First-principles data

r2SCAN+rVV10 predicts that ordered NaIn0.5Al0.5Te2 (space group I-4, No. 82) has an E(VB) − E(VB−1) of 0.36 eV.